First-principles data

perovskite SrTiO3 with 2 Bi for Sr and 2 Sc for Ti in 8 formula units (one quasi-random cell, stress-free) was studied in r²SCAN+rVV10 (remark: not checked against measurements), where its energy relative to 0.75 perovskite SrTiO3 + 0.25 perovskite BiScO3 equals 84.8 meV per formula unit.